1. LaHg2(0001) surface (P6/mmm, hexagonal): r2SCAN meta-GGA surface energy 0.88 J/m2
2. Ca4OF6 (P42/nmc), (100) surface: r2SCAN meta-GGA surface energy 0.77 J/m2
3. Sr2CdP2 (Cmc21), (130) surface: r2SCAN meta-GGA surface energy 0.71 J/m2
4. Mn6AlSi(001) surface (P4/mmm, tetragonal): r2SCAN meta-GGA surface energy 2.06 J/m2
5. HfTa3N4 (Pm-3m), (100) surface: r2SCAN meta-GGA surface energy 1.27 J/m2
6. Cu2CdO4(101) surface (I41/a, tetragonal): r2SCAN+U+rVV10 (remark: may be polar) surface energy 1.78 J/m2
7. Na8BeAl4Si7O24Cl2(111) surface (P-4, tetragonal): r2SCAN meta-GGA (remark: may be polar) surface energy 1.32 J/m2
8. Sc4Pt3Al16(102) surface (P4/mmm, tetragonal): r2SCAN meta-GGA surface energy 1.41 J/m2
9. Mo2C (P-31m), (21-31) surface: r2SCAN meta-GGA surface energy 2.90 J/m2
10. V3Mn3Si2(11-20) surface (R32, rhombohedral): r2SCAN meta-GGA surface energy 2.25 J/m2
11. Pd3Se8 (R-3), (21-31) surface: r2SCAN meta-GGA surface energy 0.37 J/m2
12. AgAl3Sb2Te2 (P-4m2), (001) surface: r2SCAN meta-GGA (remark: may be polar) surface energy 0.79 J/m2